First-principles data

With DD-r2SCAN, we obtain for Zr replacing Si paired with Zr replacing Si in low quartz (silica) (total magnetic moment 1 μB for q = +1 and 0 μB for q = 0) (remark: it has rearranged away from the named sites; the pair isn't bound at some charges) a mass-weighted lattice relaxation ΔQ between the +1 and 0 charge states of 8.77 amu^½ Å and a largest shift in atomic position between the relaxed +1 and 0 charge states of 0.65 Å.
Calculations on an O atom (bonded to 1 Ga and 2 Zn at 1.82 to 2.03 Å) in amorphous In-Ga-Zn oxide (In:Ga:Zn = 1:4:1) (defect-free, quenched sample 5) with HSE06 on r2SCAN geometries (remark: such values missed their lab check; a learned potential made the glass) yield a ¹⁷O C_Q of 4.83 MHz.
With ωB97X-D3(BJ), we obtain for gaseous GeMe3(dmp)⁺ (doublet, rearranged, cation of: (3-dimethylaminopropyl)trimethylgermane) a d_min(Ge–C) of 1.931 Å and a d(Ge–N) of 2.024 Å.
With HSE06-D3(BJ)//r2SCAN+rVV10, we obtain for the reaction Si2H5* → SiH2* + SiH3* (decomposition of an adsorbed fragment; the group's SiH3 moves to a surface Si atom that is two bonds from its site, and its Si atom bonds to a surface Ge atom that is two bonds from its site) at the two atoms of one dimer (Si-Si2H5 and Si-H) on Si0.5Ge0.5(001)-(2×1) at the Si in-plane lattice parameter (ε = −2.0%), otherwise clean (surface supercell of 2.36 nm²) (remark: not checked against measurements; one random arrangement of the alloy; other bonds change too; the product isn't quite the equation's; the reference surface isn't in its lowest form) an energy of reaction of 1.65 eV.
With HSE06 hybrid DFT, we obtain for a C dangling bond (backed by three Si, a C adatom over a second-layer C) with added F near the interface of nitrided SiO2 on the polar faces of 4H-SiC (0.4 Å into the amorphous SiO2 from interface 1, the Si face, (0001), of 4H-SiC against nitrided SiO2) (remark: one site in one model; a metastable level; a lower structure may be missing; this method missed its lab check) an ε(+2/+1) − E_VBM, 4H-SiC of 1.09 eV.
With HSE06 on r2SCAN geometries, we obtain for an In atom (bonded to 6 O; to 5 O without the defect; 2.81 Å from the defect) at an O vacancy holding two H (charge +2; as one H on metal and a hydroxyl; the missing O was bonded to 2 In and 1 Zn; nearest metals In at 1.8 Å, Zn at 2.5 Å, Zn at 2.7 Å, In at 2.8 Å and Zn at 3.2 Å) in amorphous indium gallium zinc oxide with an atomic ratio of In:Ga:Zn = 2:1:2 (remark: such values missed their lab check, which had only other elements; a learned potential made the glass; the structure isn't a minimum in HSE06; includes a lasting rearrangement of the glass) a ¹¹⁵In NQCC (C_Q) of 335 MHz.
With TASK, we obtain for V_As near the interface of coherently strained Al0.25Ga0.75As on GaAs(001) (distance from interface 1 into GaAs = 0.7 Å, 4 bonds to Ga) (remark: one site in one model; one charge is only metastable; the same calculation in HSE06 missed its lab check) an ε(+3/+2) − E_VBM, GaAs of -0.07 eV, an ε(+3/+1) − E_VBM, GaAs of -0.23 eV and an ε(+2/+1) − E_VBM, GaAs of -0.40 eV.
With r2SCAN+rVV10, we obtain for a neutral Sb atom on N's site in H-covered GaN(0001) with a 2×2 N-adatom reconstruction (surface supercell of 1.05 nm²) (remark: includes a rearrangement of the surface) a mean length of the Sb atom's bonds to the host (in an adatom's place) of 2.70 Å, an avg. Sb-host bond length (Sb in atomic layer 2) of 2.59 Å and a mean Sb-host bond length in the third subsurface layer of 2.55 Å.
Calculations on the reaction Si-CH3 + H2S → Si-SH + CH4 of one molecule with one Si-CH3 bond in hydrogenated amorphous silicon carbide (a-SiC:H, 42 at.% H, Si40C44H60 cell) (lowest among the bonds of this kind examined) with r2SCAN+rVV10 (remark: barely checked against measurements; the glass is a bond-switching model; probably about 0.2 eV too low, to judge by coupled cluster on molecules) yield an energy of the activated complex relative to the free gas and the bare glass of 1.86 eV.
Calculations on S replacing O in ordered Hf0.5Zr0.5O2 (Pc) (C1-symmetry defect of charge +2 at a 3-fold coordinated oxygen site, polar orthorhombic structure with alternating (001) layers of hafnium and zirconium) with HSE06 at r2SCAN's lattice yield a S–O bond length at the defect of 1.674 Å.
With RPBE on r2SCAN geometries, we obtain for Sc migration by the vacancy mechanism in Zr (P63/mmc) (on Zr's site, paired with a vacancy of Zr) (remark: the same calculation in r2SCAN missed its lab check on differences between solutes) an activation energy of diffusion with equilibrium vacancies of 2.73 eV and an activation energy of diffusion at a fixed vacancy concentration of 0.68 eV.
Calculations on Ca/Ge co-substituted GaN in the layered hexagonal phase, kept flat, with cation-site fractions of 4.17% and 4.17%, respectively (relaxed lattice parameters and positions (zero stress), one Ga44Ca2Ge2N48 SQS, no configurational averaging) with DFT-LDA (remark: not checked against measurements) yield a lattice constant a of 3.309 Å and a c-axis length of 4.638 Å.
With r2SCAN+rVV10//rev-vdW-DF2, we obtain for the reaction AlBr2I* → AlBrI* + Br* on Al-terminated D023-ZrAl3(110) (remark: the same calculation in rev-vdW-DF2 missed its lab check) an activation energy (Ea) relative to the adsorbed reactant state of 0.04 eV and an ETS − E(gas-phase reactant) of -2.53 eV.
Calculations on titanium at the coincidence-lattice interface of iridium (111) with the nitrogen-terminated (111) face of TiN (solute coverage 1 atom per 1.02 nm², 16:13 coincidence cell, 13.9° rotation, TiN strained 0.8% and 0.8%) with r2SCAN meta-GGA (remark: not checked against measurements; an idealized interface, with no sites tried inside the TiN) yield a surface segregation energy E_seg^surf relative to substitution in bulk Ir, solute on the Ir fracture surface (negative if bound) of -0.92 eV.
Calculations on the etch step (*NH)(*O)Si(OH)2 + H2O(g) → (*O)Si(OH)3 + *NH2 (H2O breaking the Si-N back bond, with a neighbouring group of the surface as the proton's relay; once the site has reacted with 1 H2O) on amorphous Si2N2O with NH2, OH and NH surface densities of 1.7, 3.4 and 3.4 nm⁻², respectively (scission of the 1.71 Å bond at the Si with starting bonds Si-O 1.62, 1.63, 1.66 Å and Si-N 1.71 Å, in-plane cell area 1.18 nm²) with transition-state theory on HSE06-D3(BJ)//r2SCAN+rVV10 (remark: r2SCAN+rVV10 missed its lab check on barriers; its edge-sharing tetrahedra may be unusually reactive; one patch of a glass that a learned potential made; one site of one small amorphous model; the surface is metastable, as it has a lower form) yield a log10 of the reaction rate per free site in s⁻¹ from the gas phase at 1 Torr and 250 °C of -14.7, a log10 of the reaction rate per free site in s⁻¹ from the gas phase at 1 Torr and 600 °C of -8.0, a log₁₀ of the surface reaction rate constant k (s⁻¹) from the adsorbed state at 25 °C of -28.0, a log₁₀ of the surface reaction rate constant k (s⁻¹) from the adsorbed state at 250 °C of -10.8 and a log₁₀ of the surface reaction rate constant k (s⁻¹) from the adsorbed state at 600 °C of -1.7.
With HSE06 on r2SCAN geometries, we obtain for a Ga atom (bonded to 4 O; 3.96 Å from the defect) at an O vacancy with one H 3.4 Å away (charge -1; as H on metal; the missing O was bonded to 3 In and 1 Ga; the metals nearest to the vacant site are Ga at 1.5 Å, Zn at 1.9 Å, Ga at 2.2 Å, Zn at 3.2 Å and Ga at 3.3 Å) in InGaZnO4 in the amorphous state (remark: such values missed their lab check; a learned potential made the glass; metals trap two of the electrons, and in HSE06 such forms are almost never as stable as charge +1) a C_Q(⁷¹Ga) of -14.9 MHz.